PBEsol run on SiC (space group P3m1), N-on-C substitution (site 4 of 5), 1/20 substitution finished: substitution energy = -0.6 eV
LDA run on jacutingaite (Pt2HgSe3), Ga-on-Pt substitution (4-fold site), 1/12 substitution finished: substitution energy = 0.4 eV
r2SCAN run on AuSb2 (space group Pa-3), Li-on-Au substitution, 1/8 substitution finished: substitution energy = 0.0 eV
optB86b-vdW run on AlB2-type TiB2 (space group P6/mmm), Sc substituting for Ti, 1 in 8 finished: substitution energy = 0.6 eV